Ti2N (#136), dissolved Ni, Δμ_i ≤ 0 and vacancy E_f ≥ 0 as the only bounds on the rich limits, no limits from other compounds / optB86b-vdW on r2SCAN geometries (remark: not checked against measurements) / Q_int (equilibrium, Ti-rich, from the most stable site) 0.88 eV / Q_int (equilibrium, N-rich, from the most stable site) 2.46 eV
MoSi2 (I4/mmm), dissolved Sn, rich limits set by the pure elements or spontaneous vacancies, ignoring other compounds / RPBE on r2SCAN geometries (remark: not checked against measurements; may not be converged with the cell's size; a lower, disordered structure isn't counted; this route is in doubt) / Q_int (equilibrium, Mo-rich, from the most stable site) 8.07 eV / Q_int (equilibrium, Si-rich, from the most stable site) 7.38 eV
HfN (#225), dissolved Ag, Δμ_i ≤ 0 and vacancy E_f ≥ 0 as the only bounds on the rich limits, no limits from other compounds / PBEsol on r2SCAN geometries (remark: not checked against measurements) / Q_int (equilibrium, Hf-rich, from the most stable site) 8.26 eV / Q_int (equilibrium, N-rich, from the most stable site) 10.16 eV
WSi2 (#139), dissolved Mg, Δμ_i ≤ 0 and vacancy E_f ≥ 0 as the only bounds on the rich limits, no limits from other compounds / RPBE on r2SCAN geometries (remark: not checked against measurements; may not be converged with the cell's size; this route is in doubt) / Q_int (equilibrium, W-rich, from the most stable site) 8.17 eV / Q_int (equilibrium, Si-rich, from the most stable site) 7.72 eV